{"compound": "amorphous In-Zn-O with In:Zn = 5:1", "system": "In atom (with a share of the trapped electrons; neighbours O at 2.05, 2.06 and 2.43 Å; nearest metal In at 2.91 Å; 2.26 Å from the defect) at an O vacancy (charge 0; the missing O was bonded to 3 In; nearest metals In at 2.3 Å, In at 2.3 Å, In at 2.4 Å, In at 2.8 Å and In at 3.2 Å)", "method": "r²SCAN", "remark": "a learned potential made the glass", "gain of s electrons in the atom's sphere (relative to the same atom without the defect)": 0.17}
{"compound": "amorphous In-Ga-Zn oxide (In:Ga:Zn = 2:1:1)", "system": "Ga atom (with a share of the trapped electrons; neighbours O at 1.90, 1.91 and 1.96 Å; nearest metal In at 2.80 Å; 1.46 Å from the defect) at an O vacancy holding one H (charge -1; as H on metal; the missing O was bonded to 1 In, 1 Ga and 1 Zn; nearest metals Ga at 1.5 Å, In at 1.8 Å, Zn at 2.1 Å, In at 3.6 Å and In at 3.6 Å)", "method": "r²SCAN", "remark": "a learned potential made the glass; it may ionize in a larger cell; metals trap two of the electrons, and in HSE06 such forms are almost never as stable as charge +1", "gain of s electrons in the atom's sphere (relative to the same atom without the defect)": 0.09}
{"compound": "amorphous indium gallium zinc oxide with an atomic ratio of In:Ga:Zn = 3:1:1", "system": "Ga atom (with a share of the trapped electrons; neighbours O at 1.87, 1.94 and 2.11 Å; nearest metal Zn at 2.33 Å; 1.09 Å from the defect) at an O vacancy with one H 3.9 Å away (charge -1; as H on metal; the missing O was bonded to 2 In and 1 Zn; the metals nearest to the vacant site are Ga at 1.1 Å, Zn at 1.8 Å, Zn at 2.0 Å, In at 3.3 Å and Zn at 3.4 Å)", "method": "r²SCAN", "remark": "a learned potential made the glass; it may ionize in a larger cell; metals trap two of the electrons, and in HSE06 such forms are almost never as stable as charge +1", "gain of s electrons in the atom's sphere (relative to the same atom without the defect)": 0.13}
{"compound": "amorphous In-Ga-Zn oxide (In:Ga:Zn = 1:3:6)", "system": "Zn atom (with a share of the trapped electrons; neighbours O at 1.96, 2.02 and 2.03 Å; nearest metal Zn at 2.40 Å; 1.83 Å from the defect) at an O vacancy holding one H (charge -1; as H on metal; the missing O was bonded to 4 Zn; nearest metals Zn at 1.6 Å, Zn at 1.8 Å, Zn at 1.8 Å, Zn at 2.3 Å and Zn at 3.1 Å)", "method": "r²SCAN", "remark": "a learned potential made the glass; metals trap two of the electrons, and in HSE06 such forms are almost never as stable as charge +1", "gain of s electrons in the atom's sphere (relative to the same atom without the defect)": 0.07}
{"compound": "amorphous In-Ga-O with In:Ga = 1:1", "system": "Ga atom (with a share of the trapped electrons; neighbours O at 1.90, 1.90, 2.02 and 2.18 Å; nearest metal In at 2.65 Å; 1.71 Å from the defect) at an O vacancy with one H 3.3 Å away (charge -1; as H on metal; the missing O was bonded to 1 In and 2 Ga; the metals nearest to the vacant site are In at 1.5 Å, Ga at 1.7 Å, Ga at 2.7 Å, Ga at 3.5 Å and In at 3.7 Å)", "method": "r²SCAN", "remark": "a learned potential made the glass; metals trap two of the electrons, and in HSE06 such forms are almost never as stable as charge +1", "gain of s electrons in the atom's sphere (relative to the same atom without the defect)": 0.05}
{"compound": "amorphous In-Ga-Zn oxide (In:Ga:Zn = 1:1:2)", "system": "Zn atom (with a share of the trapped electrons; neighbours O at 1.96, 2.03 and 2.06 Å; nearest metal Zn at 2.50 Å; 1.63 Å from the defect) at an O vacancy (charge 0; the missing O was bonded to 1 In and 2 Zn; nearest metals Zn at 1.6 Å, Zn at 1.6 Å, In at 2.1 Å, Zn at 2.8 Å and In at 3.0 Å)", "method": "r²SCAN", "remark": "a learned potential made the glass", "gain of s electrons in the atom's sphere (relative to the same atom without the defect)": 0.05}
{"compound": "amorphous indium gallium zinc oxide with an atomic ratio of In:Ga:Zn = 10:1:1", "system": "In atom (with a share of the trapped electrons; neighbours O at 2.08, 2.17 and 2.19 Å; nearest metal In at 2.93 Å; 2.66 Å from the defect) at interstitial H (charge -1; as a hydroxyl; nearest metals In at 2.6 Å, In at 2.6 Å, In at 2.7 Å, In at 2.8 Å and In at 3.1 Å)", "method": "r²SCAN", "remark": "a learned potential made the glass; it may ionize in a larger cell; metals trap two of the electrons, and in HSE06 such forms are almost never as stable as charge +1", "gain of s electrons in the atom's sphere (relative to the same atom without the defect)": 0.17}
{"compound": "amorphous In-Zn-O with In:Zn = 2:1", "system": "In atom (with a share of the trapped electrons; neighbours O at 2.13, 2.27, 2.28, 2.34 and 2.43 Å; nearest metal In at 2.88 Å; 1.66 Å from the defect) at an O vacancy (charge 0; the missing O was bonded to 3 In; nearest metals In at 1.3 Å, In at 1.7 Å, In at 3.4 Å, Zn at 3.5 Å and In at 3.5 Å)", "method": "r²SCAN", "remark": "a learned potential made the glass; the structure isn't a minimum in HSE06; it may ionize in a larger cell; includes a lasting rearrangement of the glass", "gain of s electrons in the atom's sphere (relative to the same atom without the defect)": 0.08}
{"compound": "amorphous indium gallium zinc oxide with an atomic ratio of In:Ga:Zn = 2:3:1", "system": "In atom (with a share of the trapped electrons; neighbours O at 2.06, 2.14 and 2.15 Å; nearest metal In at 2.84 Å; 1.44 Å from the defect) at an O vacancy (charge 0; the missing O was bonded to 3 In; nearest metals In at 1.4 Å, In at 2.1 Å, In at 2.2 Å, Ga at 3.1 Å and Zn at 3.3 Å)", "method": "r²SCAN", "remark": "a learned potential made the glass", "gain of s electrons in the atom's sphere (relative to the same atom without the defect)": 0.13}
{"compound": "amorphous In-Zn-O with In:Zn = 1:1", "system": "In atom (with a share of the trapped electrons; neighbours O at 2.10, 2.13 and 2.24 Å; nearest metal In at 3.11 Å; 2.22 Å from the defect) at interstitial H (charge -1; as a hydroxyl; nearest metals In at 2.2 Å, Zn at 2.3 Å, Zn at 2.3 Å, Zn at 2.5 Å and Zn at 2.8 Å)", "method": "r²SCAN", "remark": "a learned potential made the glass; it may ionize in a larger cell; metals trap two of the electrons, and in HSE06 such forms are almost never as stable as charge +1", "gain of s electrons in the atom's sphere (relative to the same atom without the defect)": 0.20}
{"compound": "amorphous Ga-Zn-O with Ga:Zn = 1:5", "system": "Ga atom (with a share of the trapped electrons; neighbours O at 1.89, 1.92 and 1.94 Å; nearest metal Zn at 2.46 Å; 1.58 Å from the defect) at an O vacancy holding one H (charge -1; as H on metal; the missing O was bonded to 1 Ga and 3 Zn; nearest metals Ga at 1.6 Å, Zn at 1.7 Å, Zn at 2.1 Å, Zn at 2.2 Å and Zn at 3.0 Å)", "method": "r²SCAN", "remark": "a learned potential made the glass; it may ionize in a larger cell; metals trap two of the electrons, and in HSE06 such forms are almost never as stable as charge +1", "gain of s electrons in the atom's sphere (relative to the same atom without the defect)": 0.10}
{"compound": "amorphous indium gallium zinc oxide with an atomic ratio of In:Ga:Zn = 1:4:1", "system": "Ga atom (with a share of the trapped electrons; neighbours O at 1.83, 1.86 and 1.96 Å; nearest metal In at 2.62 Å; 3.91 Å from the defect) at interstitial H (charge -1; as a hydroxyl; nearest metals Zn at 2.4 Å, Ga at 2.4 Å, Ga at 2.4 Å, Ga at 2.5 Å and Ga at 2.7 Å)", "method": "r²SCAN", "remark": "a learned potential made the glass; metals trap two of the electrons, and in HSE06 such forms are almost never as stable as charge +1; includes a lasting rearrangement of the glass", "gain of s electrons in the atom's sphere (relative to the same atom without the defect)": 0.08}
{"compound": "amorphous Ga-Zn-O with Ga:Zn = 2:1", "system": "Zn atom (with a share of the trapped electrons; neighbours O at 2.06, 2.09 and 2.10 Å; nearest metal Ga at 2.41 Å; 1.31 Å from the defect) at an O vacancy (charge 0; the missing O was bonded to 2 Ga and 1 Zn; nearest metals Zn at 1.3 Å, Ga at 1.6 Å, Ga at 2.8 Å, Ga at 3.2 Å and Ga at 3.5 Å)", "method": "r²SCAN", "remark": "a learned potential made the glass; includes a lasting rearrangement of the glass", "gain of s electrons in the atom's sphere (relative to the same atom without the defect)": 0.06}
{"compound": "amorphous In2O3", "system": "In atom (with a share of the trapped electrons; neighbours O at 2.11, 2.24, 2.36 and 2.37 Å; nearest metal In at 2.82 Å; 2.71 Å from the defect) at interstitial H (charge -1; as a hydroxyl; nearest metals In at 2.5 Å, In at 2.6 Å, In at 2.7 Å, In at 2.8 Å and In at 2.9 Å)", "method": "r²SCAN", "remark": "a learned potential made the glass; it may ionize in a larger cell; metals trap two of the electrons, and in HSE06 such forms are almost never as stable as charge +1; includes a lasting rearrangement of the glass", "gain of s electrons in the atom's sphere (relative to the same atom without the defect)": 0.13}
{"compound": "amorphous In-Ga-O with In:Ga = 1:5", "system": "Ga atom (with a share of the trapped electrons; neighbours O at 1.89, 1.92 and 1.92 Å; H at 2.13 Å; nearest metal Ga at 2.39 Å; 1.44 Å from the defect) at an O vacancy holding one H (charge -1; as H on metal; the missing O was bonded to 1 In and 2 Ga; nearest metals Ga at 1.4 Å, Ga at 1.6 Å, In at 2.4 Å, Ga at 2.9 Å and Ga at 3.4 Å)", "method": "r²SCAN", "remark": "a learned potential made the glass; metals trap two of the electrons, and in HSE06 such forms are almost never as stable as charge +1", "gain of s electrons in the atom's sphere (relative to the same atom without the defect)": 0.12}
{"compound": "amorphous In-Ga-Zn oxide (In:Ga:Zn = 1:3:2)", "system": "In atom (with a share of the trapped electrons; neighbours O at 2.09, 2.10, 2.22 and 2.26 Å; nearest metal Ga at 2.68 Å; 2.65 Å from the defect) at interstitial H (charge -1; as a hydroxyl; nearest metals Ga at 2.4 Å, Zn at 2.4 Å, In at 2.7 Å, Ga at 3.0 Å and Ga at 3.0 Å)", "method": "r²SCAN", "remark": "a learned potential made the glass; metals trap two of the electrons, and in HSE06 such forms are almost never as stable as charge +1", "gain of s electrons in the atom's sphere (relative to the same atom without the defect)": 0.07}
{"compound": "amorphous indium gallium zinc oxide with an atomic ratio of In:Ga:Zn = 3:2:1", "system": "In atom (with a share of the trapped electrons; neighbours O at 2.15, 2.18 and 2.33 Å; nearest metal In at 3.02 Å; 4.11 Å from the defect) at an O vacancy holding one H (charge -1; as H on metal; the missing O was bonded to 1 In, 1 Ga and 2 Zn; nearest metals Ga at 1.8 Å, Zn at 2.1 Å, In at 2.4 Å, Zn at 2.7 Å and Ga at 3.2 Å)", "method": "r²SCAN", "remark": "a learned potential made the glass; it may ionize in a larger cell; metals trap two of the electrons, and in HSE06 such forms are almost never as stable as charge +1", "gain of s electrons in the atom's sphere (relative to the same atom without the defect)": 0.30}